DFT results

crystal & symmetry & system & functional & result & lab value \\
\hline
titanium platinum sulfide (TiPtS$_{4}$) & P2/m & - & PBE+D3(BJ) & density 5.636 g/cm3; average nearest-neighbour interatomic distance 2.408 Å; unit-cell edge length a 5.447 Å; length of lattice vector b 3.479 Å; c-axis length 5.774 Å; β (conventional cell) 91.77 deg & - \\
rock-salt GaN & Fm-3m & at 10 GPa & DFT (PBEsol) & density 7.683 g/cm3; average nearest-neighbour interatomic distance 2.084 Å; minimum pair distance r$_{min}$ around Ga sites 2.084 Å & GaN (wurtzite, P63mc) at ambient pressure: density 6.1 g/cm³ (300 K) \\